DFT results

tetragonal Ba2CaIn3Sn4 [No. 115] by r2SCAN → density of states at the Fermi energy 0.49 per eV per atom
orthorhombic ordered Hf0.75Ti0.25Bi [No. 59] by r²SCAN+rVV10 → density of states at the Fermi energy 0.62 per eV per atom
orthorhombic Rh4Ga21 [No. 64] by r2SCAN → density of states at the Fermi energy 0.23 per eV per atom
tetragonal Gd5Mg3 [No. 123] by r2SCAN → density of states at the Fermi energy 0.70 per eV per atom
monoclinic Ba3La4Te8 [No. 12] by r²SCAN+rVV10 → density of states at the Fermi energy 0.36 per eV per atom
cubic MgPdPtGa [No. 216] by r2SCAN → density of states at the Fermi energy 0.38 per eV per atom
tetragonal YTiSb [No. 139] by r2SCAN → density of states at the Fermi energy 0.60 per eV per atom
tetragonal Ba2IrPdN [No. 123] by r²SCAN+rVV10 → density of states at the Fermi energy 0.46 per eV per atom
Sc2MgZn16 [R3m] by r2SCAN → density of states at the Fermi energy 0.25 per eV per atom
tetragonal DyPt2Ge2 [No. 129] by r2SCAN → density of states at the Fermi energy 0.51 per eV per atom
orthorhombic Ba2Ag5Al4Ge [No. 38] by r2SCAN → density of states at the Fermi energy 0.29 per eV per atom
orthorhombic TaWIr2 [No. 51] by r2SCAN → density of states at the Fermi energy 0.58 per eV per atom
Ba3Pt2Sn4 [C2/m] by r2SCAN → density of states at the Fermi energy 0.47 per eV per atom
monoclinic Ta2MnPd8 [No. 12] by r2SCAN → density of states at the Fermi energy 0.53 per eV per atom
orthorhombic SrLaGe3 [No. 63] by r2SCAN → density of states at the Fermi energy 0.47 per eV per atom
monoclinic Sr2ScIrO6 [No. 12] by r2SCAN → density of states at the Fermi energy 0.29 per eV per atom